DFT results

| Compound | Symmetry | System | measured | Functional | Remark | Result |
|---|---|---|---|---|---|---|
| monoclinic Ge₈S₃Se₄Te | No. 6 | Sn_Ge (site 5 of 8), 1/16 substitution | - | HSE | - | calculated largest Eg near the Fermi energy 1.370 eV; calculated energy separation between the highest filled and lowest empty states 1.370 eV |
| tetragonal LaLuCu₂O₂Se₂ | No. 99 | V_La[0], simulation box of 32 atoms | - | GGA-PBEsol | - | calculated largest Eg near the Fermi energy 1.129 eV; calculated energy separation between the highest filled and lowest empty states 0.000 eV |
| ordered PtS₀.₇₅Se₁.₂₅ | - | V_S[0] (site 2 of 3) in a sheet, simulation box of 36 atoms | - | HSE | - | calculated largest Eg near the Fermi energy 0.976 eV; calculated energy separation between the highest filled and lowest empty states 0.976 eV |
| In3Al5PAs7 | R3m | neutral Al-on-In antisite (site 1 of 3), 48-atom cell | - | B3PW91 | - | calculated largest Eg near the Fermi energy 1.914 eV; calculated energy separation between the highest filled and lowest empty states 1.914 eV |
| In3Zn2Ga10P15 | P1 | far pair | - | HSE | - | calculated largest Eg near the Fermi energy 2.167 eV; calculated energy separation between the highest filled and lowest empty states 0.000 eV |
| Cs3KS2 | P-4m2 | neutral K vacancy, 24-atom cell | - | r2SCAN+rVV10 | - | calculated largest Eg near the Fermi energy 2.273 eV; calculated energy separation between the highest filled and lowest empty states 0.000 eV |
| rhombohedral Cs₃TeO₃F₃ | No. 146 | Cl_F, 1/9 substitution | - | r2SCAN+D3(BJ) | - | calculated largest Eg near the Fermi energy 3.085 eV; calculated energy separation between the highest filled and lowest empty states 3.085 eV |
| triclinic AuGaTe₂ | No. 1 | V_Au[0] (site 1 of 2), simulation box of 32 atoms | - | r2SCAN+D3(BJ) | - | calculated largest Eg near the Fermi energy 0.360 eV; calculated energy separation between the highest filled and lowest empty states 0.000 eV |
| Ta2Ru3Si2 | R3m | Pt substituting for Ru (site 1 of 3), 1 in 12 | - | HSE | - | calculated largest Eg near the Fermi energy 0.796 eV; calculated energy separation between the highest filled and lowest empty states 0.000 eV |
| rhombohedral BeTe | No. 166 | Bi_Te, 1/26 substitution | undoped BeTe (zinc blende, F-43m): band gap 2.8 eV (300 K, indirect, optical reflection) | rVV10 | - | calculated largest Eg near the Fermi energy 1.618 eV; calculated energy separation between the highest filled and lowest empty states 0.000 eV |
| orthorhombic FeAl₂ | No. 70 | - | - | r²SCAN | doubtful: the cells may be in different spin or electronic states, so their differences needn't come from the stated change | calculated largest Eg near the Fermi energy 0.363 eV |
| trigonal S | No. 154 | Pb_S, 1/54 substitution | undoped S (native sulfur, Fddd): band gap 2.6 eV (approximate) | r2SCAN+rVV10 | - | calculated largest Eg near the Fermi energy 1.817 eV; calculated energy separation between the highest filled and lowest empty states 1.817 eV |
| In4Se3S | Pm | - | - | sX-LDA | - | calculated largest Eg near the Fermi energy 0.900 eV; calculated energy separation between the highest filled and lowest empty states 0.900 eV |
| rhombohedral RbCl₃ | No. 166 | F_Cl (2-fold site), with 8.33% fluorine | - | AM05 | - | calculated largest Eg near the Fermi energy 2.377 eV; calculated energy separation between the highest filled and lowest empty states 1.706 eV |
| monoclinic Na₂Al₂SSe₃ | No. 5 | - | - | HSE | - | calculated largest Eg near the Fermi energy 3.915 eV; calculated energy separation between the highest filled and lowest empty states 3.915 eV |
| trigonal CdHg₂Te₃ | No. 156 | - | - | HSE | - | calculated largest Eg near the Fermi energy 0.315 eV; calculated energy separation between the highest filled and lowest empty states 0.315 eV |